Si2N2O (Cmc21), Al on Si's site next to a vacancy of N, charge +1, spin 1/2, about C1 symmetry, nucleus: N with 3 Si at 1.69 to 1.74 Å, 1.69 Å from the atom with the most spin | HSE06 (remark: this charge is never the stable one; not fully relaxed) | isotropic ¹⁴N hyperfine coupling a: 12.5 MHz | axial ¹⁴N hyperfine coupling b (A∥ = a + 2b): 2.87 MHz | quadrupole coupling eQVzz/h of ¹⁴N: -2.26 MHz | field-gradient asymmetry η: 0.27 | net spin on the atom (in its Voronoi cell): 0.053 electrons | net s spin on the atom (in its PAW sphere): 0.005 electrons
Y substituting for Al at the (10-14) twin boundary in corundum Al2O3, charge number 0, interfacial solute concentration of one atom per 0.67 nm^2 | PBEsol (remark: not checked against measurements) | segregation energy from a substitutional site in bulk Al2O3 (negative if bound) (most stable site): -1.88 eV
a polycrystalline CsCl-type IrAl interconnect line with a 1 nm nonconducting liner, trench twice as deep as wide, 295 K, diffuse walls, grains as long as the conductor is wide | PBEsol + SOC + a Boltzmann-Landauer line model (remark: not checked against measurements; some of the line model's inputs missed their lab checks; the functionals differ widely on the bulk resistivity; the grain boundaries' resistance may not be converged) | resistance per length (8 nm wide trench): 19600 Ω/μm | resistance per length (10 nm wide trench): 8840 Ω/μm | resistance per length (15 nm wide trench): 2270 Ω/μm | resistance per length (20 nm wide trench): 907 Ω/μm | resistance per length (50 nm wide trench): 57.3 Ω/μm | resistance per length (12 nm wide trench): 4750 Ω/μm
wurtzite GaN (P63mc), O on N's site next to a vacancy of Ga, charge -1, spin 1/2, about C1 symmetry, nucleus: Ga with 4 N at 1.92 to 1.96 Å, 1.92 Å from the atom with the most spin | HSE06 | quadrupole coupling eQVzz/h of ⁶⁹Ga: 13.9 MHz | field-gradient asymmetry η: 0.21 | net spin on the atom (in its Voronoi cell): -0.005 electrons | net s spin on the atom (in its PAW sphere): -0.006 electrons | net p spin on the atom (in its PAW sphere): -0.012 electrons | net d spin on the atom (in its PAW sphere): 0.009 electrons
α-trisilicon tetranitride, Mg at an interstitial site | r²SCAN with HSE06 band edges (remark: a lower state may be missing; the host's gap may be too narrow) | transition level above valence band (+2/0): 4.52 eV | transition level below conduction band (+2/0): 1.62 eV
a-InGaZnO$_{4}$ (low density, 4.75 g/cc), O atom (bonded to 1 In and 2 Ga; 2.60 Å from the defect) at an O vacancy holding one H (charge +1; as H on metal; the missing O was bonded to 1 In and 2 Ga; nearest metals In at 2.0 Å, Ga at 2.7 Å, Ga at 2.9 Å, Zn at 3.2 Å and Zn at 3.3 Å) | r²SCAN (remark: such values missed their lab check; a learned potential made the glass; includes a lasting rearrangement of the glass) | quadrupole coupling C_Q of ¹⁷O: 5.52 MHz | field-gradient asymmetry η: 0.48
zincblende GeSi, Be dopant on a Si site | r²SCAN with HSE06 band edges + a hydrogenic model with r²SCAN's band mass | transition level above valence band (0/-1): 0.03 eV | transition level below conduction band (0/-1): 1.06 eV | transition level above valence band (-1/-2): 0.13 eV | transition level below conduction band (-1/-2): 0.96 eV
gas-phase reaction MoF5(NCO) → MoF5 + NCO | a collision-limit estimate on ωB97M-V//PBE0-D3(BJ) (remark: not checked against measurements) | log10 of an upper bound on the high-pressure rate constant in s⁻¹ (200 °C): -3.7 | log10 of an upper bound on the high-pressure rate constant in s⁻¹ (300 °C): 0.3 | log10 of an upper bound on the high-pressure rate constant in s⁻¹ (400 °C): 3.2
reaction AlH2(acac)* → AlH(acac)* + H* on Al-terminated θ-CuAl2(001), acac: acetylacetonate | optB88-vdW//rev-vdW-DF2 (remark: the same calculation in rev-vdW-DF2 missed its lab check) | energy of the transition state relative to the gas-phase reactant: -1.57 eV
gaseous AlF2, name: aluminium difluoride | ωB97M-V//ωB97X-D3(BJ) (remark: not checked against measurements) | vertical ionization energy: 9.45 eV | vertical electron affinity: 1.80 eV | adiabatic electron affinity: 2.08 eV | anion vertical detachment energy: 2.37 eV
molybdenum hemicarbide (Pbcn, No. 60), H bound to the Mo vacancy, H adjacent to 3 Mo and 1 C, including the cost of creating the Mo vacancy, relative to gas-phase H$_{2}$ and pure molybdenum | r²SCAN (remark: not checked against measurements) | solution energy (without zero-point energy): 2.33 eV | solution energy (with zero-point energy): 2.38 eV
decomposition of surface-bound PO to O* and P* on Si-terminated C54 TiSi$_{2}$ (111) | harmonic transition-state theory on r²SCAN+rVV10//rev-vdW-DF2 (remark: the same calculation in rev-vdW-DF2 missed its lab check on barriers) | log10 of the forward rate constant in s⁻¹ (200 °C): 10.9 | log10 of the forward rate constant in s⁻¹ (300 °C): 11.3 | log10 of the forward rate constant in s⁻¹ (400 °C): 11.5 | log10 of the backward rate constant in s⁻¹ (300 °C, per site at unit coverages): 1.9